First-principles data

At the rev-vdW-DF2 level, the reaction Ru(CH2CHCH2)2(cod)* + H* → Ru(CH2CHCH2)(cod)* + CH3CHCH2* on Ru(0001) (cod: 1,5-cyclooctadiene) (remark: this method puts whole depositions too far uphill) shows a reaction energy with each species adsorbed separately of -2.00 eV.